Calculated properties

compound & space group & system & theory & remark & result \\
\hline
NaNbO3 & P4mm & - & AM05 & doubtful; without LO-TO splitting & maximum zone-center phonon frequency (no LO-TO splitting) 651 cm-1 \\
PbK2GeBr6 & R3 & under 1.5 GPa & HSE06 & - & calculated VBM–CBM gap 2.34 eV \\
AlGa2InAs4 & P-42m & - & mTASK & - & calculated VBM–CBM gap 1.59 eV \\
Hf2CoZnGe2 & P3m1 & - & r²SCAN-L & - & formation enthalpy -0.41 eV per atom \\
As4S5 & P21 & - & r²SCAN+D3(BJ) & - & lowest ω_opt(Γ) (< 0 if imaginary) 24.79 cm-1 \\
Sc2AsTe & R-3m & - & PBEsol & - & density of states N(E) averaged over approximately E_F ± 0.2 eV 0.449 states/eV per atom; average Fermi velocity 4.857 10⁵ m/s \\
CuCo3Ti4 & Pmmm & shear strain of +3% between the [100] and [010] directions & r2SCAN & doubtful & avg. NN distance r_NN 2.573 angstrom; smallest first-neighbour distance of copper 2.572 angstrom; distance from copper to the furthest atom in its first coordination sphere 2.646 angstrom \\
PbNa2K2O4 & C2/m & - & PBEsol & - & lowest ω_opt(Γ) (< 0 if imaginary) 93.07 cm-1 \\
Nb2W5Ta & I4/mmm & - & HSE06 & - & mean atomic volume 16.4 Å3/atom \\
RbCsS & R-3m & - & PBEsol & - & calculated VBM–CBM gap 2.00 eV \\
Al2Mg2CaSe6 & P1 & - & r2SCAN & - & ε(0) 7.9 \\
SrAuAg & P-1 & - & HISS & - & calculated VBM–CBM gap 0.00 eV \\